Calculated properties

a-InGaZnO (In:Ga:Zn = 2:1:2) with one O atom replaced by N, at an O site originally bonded to Ga at 1.90 Å, In at 2.04 Å, In at 2.11 Å, Fermi level at the conduction band minimum, against ½N2 and ½O2
functional: HSE06 (relaxed in HSE06)
remark: a learned potential made the glass; not checked against measurements, and a related check on crystals missed; one site in one model
E$_{form}$, charge state +1: 5.44 eV
E$_{form}$, charge state 0: 4.76 eV
E$_{form}$, charge state -1: 3.50 eV

Mo(C6H6)2(NH3) adsorbed on Mo/N-terminated β-Mo2N(001)
functional: r²SCAN+rVV10//rev-vdW-DF2
remark: the same calculation in rev-vdW-DF2 missed its lab check
ΔE$_{form}$ (ref. Mo(s), CH$_4$(g), NH$_3$(g), H$_2$(g)): 10.31 eV

O interstitial in amorphous In-Ga-Zn-O (In:Ga:Zn = 10:1:1), mean over sites, Fermi level at the conduction band minimum, against ½O2
functional: HISS
remark: a learned potential made the glass; not checked against measurements, and a related check on crystals missed
E$_{form}$, charge state 0: 0.82 eV
E$_{form}$, charge state -2: -1.19 eV

RuO(tmm) adsorbed on Ru(0001), tmm: trimethylenemethane
functional: optB88-vdW//rev-vdW-DF2
remark: the same calculation in rev-vdW-DF2 missed its lab check
ΔE$_{form}$ (ref. Ru(s), CH$_4$(g), H$_2$O(g), H$_2$(g)): 3.34 eV

self-trapped holes (a peroxide at charge +2) in amorphous In-Ga oxide (In:Ga = 1:2), on atoms within a few Å of an O site at the top of the valence band, originally bonded to Ga at 1.85 Å, Ga at 1.89 Å, Ga at 1.92 Å, Fermi level at the conduction band minimum, against the perfect film
functional: HISS
remark: a learned potential made the glass; not checked against measurements, and a related check on crystals missed; a single hole may be bound too weakly; one site in one model
E$_{form}$, charge state +1: 2.67 eV

Al(CH3)3I adsorbed on Al-terminated Al3Ta(110)
functional: RPBE//rev-vdW-DF2
remark: the same calculation in rev-vdW-DF2 missed its lab check
ΔE$_{form}$ (ref. Al(s), CH$_4$(g), HI(g), H$_2$(g)): 0.65 eV

CHCHCHCHCH/Ir(111) adsorption system
functional: RPBE//rev-vdW-DF2
remark: the same calculation in rev-vdW-DF2 missed its lab check
formation energy with CH$_4$(g) and H$_2$(g) as reference states: 5.81 eV

V_O near the a-HfO$_2$/a-In$_2$O$_3$ interface, 0.5 Å into the amorphous In2O3 from interface 2, at a site bonded to 1 Hf + 2 In, Fermi level at the VBM of amorphous In2O3, against O2 molecules
functional: r²SCAN
remark: one site in one model; not checked against measurements
E$_{form}$(q = +1): 2.16 eV
E$_{form}$(q = 0): 3.83 eV

an interstitial O2 molecule in amorphous Ga-Zn oxide (Ga:Zn = 2:1), at a site beside a void where it rests at charge 0 as a triplet O2 molecule, with O bonded to no metal, and O bonded to Zn at 2.49 Å, Fermi level at the conduction band minimum, against O2 gas
functional: r²SCAN
remark: a learned potential made the glass; not checked against measurements, and a related check on crystals missed; without dispersion; one site in one model
E$_{form}$, charge state 0: 0.40 eV
E$_{form}$, charge state -1: -0.94 eV
E$_{form}$, charge state -2: -2.10 eV

N on O's site in amorphous In-Zn oxide (In:Zn = 2:1), at an O site originally bonded to Zn at 1.96 Å, Zn at 2.04 Å, In at 2.13 Å, In at 2.20 Å, Fermi level at the conduction band minimum, against ½N2 and ½O2
functional: HSE06 (relaxed in HSE06)
remark: a learned potential made the glass; not checked against measurements, and a related check on crystals missed; one site in one model
E$_{form}$, charge state +1: 5.54 eV
E$_{form}$, charge state 0: 4.96 eV
E$_{form}$, charge state -1: 4.23 eV

amorphous indium gallium oxide (2:1 In:Ga) with one O replaced by F, mean over sites, Fermi level at the conduction band minimum, against ½F2 and ½O2
functional: DD-PBE0
remark: a learned potential made the glass; not checked against measurements; some of its traps are shallow in r2SCAN, and may ionise in a larger cell
E$_{form}$, charge state -1: 0.89 eV

CCO adsorbed on Rh(111) with an O precoverage of 7.9 nm⁻², 1.01 nm² cell
functional: optB88-vdW//rev-vdW-DF2
remark: the same calculation in rev-vdW-DF2 missed its lab check on clean surfaces; the layer rearranges into a higher form than its reference, and a lower one may exist; the search may have missed a lower arrangement of the layer
E$_{form}$ (ref. CH$_4$(g), H$_2$O(g), H$_2$(g)): 3.88 eV
E$_{ads}$ − E$_{ads}$(clean surface), positive if weaker: 1.12 eV

adsorbed CH$_2$CHCH on NiAl(110) (mixed Al/Ni termination, Al(CH$_3$) precoverage 6.4 nm⁻²), 0.94 nm² cell
functional: RPBE//rev-vdW-DF2
remark: the same calculation in rev-vdW-DF2 missed its lab check on clean surfaces; the layer rearranges into a higher form than its reference, and a lower one may exist; an adsorbed state may be short-lived
formation energy with CH$_4$(g) and H$_2$(g) as reference states: 6.42 eV
E$_{ads}$ − E$_{ads}$(clean surface), positive if weaker: 1.88 eV

chlorine incorporated in place of oxygen in a low-density amorphous InGaZnO$_4$ network (mass density 5.53 g/cm³), at an O site originally bonded to Ga at 1.86 Å, Zn at 1.94 Å, In at 2.32 Å, In at 2.40 Å, Fermi level at the conduction band minimum, against ½Cl2 and ½O2
functional: HSE06 (relaxed in HSE06)
remark: a learned potential made the glass; not checked against measurements; one site in one model; a lower form of another sort isn't counted
E$_{form}$, charge state +1: 2.17 eV

PH$_2$ on Si-terminated tetragonal MoSi$_2$(112)
functional: rev-vdW-DF2
remark: this method missed its lab check
formation energy with PH$_3$(g) and H$_2$(g) as reference states: -0.91 eV

CH$_3$N(CH$_3$)NH adsorbed on the N/Ti-terminated TiN(100) surface
functional: rev-vdW-DF2
remark: this method missed its lab check
E$_{form}$ (ref. CH$_4$(g), NH$_3$(g), H$_2$(g)): 2.29 eV

Hf(HI)(NH)I adsorbed on Hf/N-terminated HfN(100)
functional: optB88-vdW//rev-vdW-DF2
remark: the same calculation in rev-vdW-DF2 missed its lab check; the program warned about an electronic state; some starts fell apart, so it may be short-lived
ΔE$_{form}$ (ref. Hf(s), HI(g), NH$_3$(g), H$_2$(g)): -4.18 eV

Ti(N(CH3)2)2(CH3)Cl adsorbed on Al-terminated Al3Ti(110)
functional: r²SCAN+rVV10//rev-vdW-DF2
remark: the same calculation in rev-vdW-DF2 missed its lab check
ΔE$_{form}$, energy zero set by solid Ti and CH$_4$, NH$_3$, HCl and H$_2$ gases: 0.24 eV

H interstitial near the interface of SiO$_2$ and Si$_{0.75}$Ge$_{0.25}$(110) strained to Si, 0.1 Å into the Si0.75Ge0.25 from interface 2, bonded to 2 Si at charge +1, bonded to 1 Si at charge -1, Fermi level at the VBM of Si0.75Ge0.25, against H2 molecules
functional: HSE06
remark: one site in one model; its depth differs with its charge; not checked against measurements
E$_{form}$(q = +1): 0.81 eV

incorporated water (one molecule, as H2O or two hydroxyls) in amorphous In-Ga-Zn-O with [In]:[Ga]:[Zn] = 1:1:2, at a site beside a void where it rests at charge 0 as two hydroxyls, with O bonded to Zn at 1.94 Å, Zn at 2.00 Å, In at 2.35 Å, and O bonded to Zn at 2.05 Å, In at 2.21 Å, Fermi level at the conduction band minimum, against water vapour
functional: HSE06 (relaxed in HSE06)
remark: a learned potential made the glass; not checked against measurements, and a related check on crystals missed; without dispersion; one site in one model; includes a lasting rearrangement of the glass
E$_{form}$, charge state 0: -1.46 eV

Ta(HN(CH3)2)(N(CH3)2)3N adsorbed on N-terminated ε-TaN(10-11)
functional: optB88-vdW//rev-vdW-DF2
remark: the same calculation in rev-vdW-DF2 missed its lab check
ΔE$_{form}$ (ref. Ta(s), CH$_4$(g), NH$_3$(g), H$_2$(g)): 1.20 eV

MoO$_2$(C$_2$H$_5$)Cl/Mo(110) adsorption system
functional: RPBE//rev-vdW-DF2
remark: the same calculation in rev-vdW-DF2 missed its lab check
ΔE$_{form}$, energy zero set by solid Mo and CH$_4$, HCl, H$_2$O and H$_2$ gases: -0.77 eV

oxygen vacancy in 3:1:2 amorphous In-Ga-Zn oxide (In:Ga:Zn cation ratio), mean over 4 sites with 3 In + 1 Zn around the O site, Fermi level at the conduction band minimum, against ½O2
functional: HSE06
remark: a learned potential made the glass; not checked against measurements
E$_{form}$, charge state +2: 2.26 eV

CH$_3$CH$_2$CH$_2$ adsorbed on RhSi(011) (MnP type, b < a < c setting) with Si termination
functional: optB88-vdW//rev-vdW-DF2
remark: the same calculation in rev-vdW-DF2 missed its lab check
formation energy with CH$_4$(g) and H$_2$(g) as reference states: 0.91 eV